DFT results

cubic NaCaCrH₆ (sodium calcium chromium hydride) [F4̄3m], Ni(Cr) defect, 1 out of 4 by DFT (LDA) (remark: doubtful: the moment doesn't fit the electron count, so bands are partly filled on this k-mesh) => total magnetic moment per cell 8.588 Bohr magnetons, maximum site-projected spin moment 2.970 Bohr magnetons
orthorhombic ordered ZnS₀.₅Se₀.₅ [Pmm2], Zn(S)× defect (site 1 of 3), 24-atom supercell by PBE0-1/3 (remark: doubtful) => total magnetic moment per cell 0.250 Bohr magnetons, maximum site-projected spin moment 0.035 Bohr magnetons
trigonal Cs₂LiMnH₆ (cesium lithium manganese hydride) [P3̄], Mnᵢ× defect, 30-atom supercell by AM05 => total magnetic moment per cell 9 Bohr magnetons, maximum site-projected spin moment 3.541 Bohr magnetons
chalcopyrite ZnSnP₂ [I4̄2d], Re(Zn) defect, 1 out of 8 by DFT (LDA) (remark: doubtful) => total magnetic moment per cell 0.161 Bohr magnetons, maximum site-projected spin moment 0.049 Bohr magnetons
monoclinic GeS₂O₈ [C2/m], F(O) defect (site 2 of 3), 1 out of 24 by DFT (LDA) => total magnetic moment per cell 1 Bohr magnetons, maximum site-projected spin moment 0.253 Bohr magnetons
hexagonal InGaSeTe [P6₃mc], Pb(In) defect, 1 out of 8 by rVV10 (remark: doubtful: the moment doesn't fit the electron count, so bands are partly filled on this k-mesh) => total magnetic moment per cell 0.558 Bohr magnetons, maximum site-projected spin moment 0.078 Bohr magnetons
tetragonal Rb₂K₂OBr₂ [I4/mmm], Kᵢ× defect, 35-atom supercell by hybrid DFT (HSE06) (remark: doubtful) => total magnetic moment per cell 1 Bohr magnetons
rhombohedral NaSr₃TaO₆ (sodium strontium tantalum oxide) [R3̄c], Ta(Na)× defect, 44-atom supercell by r2SCAN+D3(BJ)-ATM => total magnetic moment per cell 2 Bohr magnetons, maximum site-projected spin moment 0.795 Bohr magnetons